## zircon-type hafnium(IV) silicate, H$_{i}$
r²SCAN with HSE06 band edges results
remark: a lower state may be missing
maximum stable charge state: 1 e
lowest value of q among the stable charge states: -1 e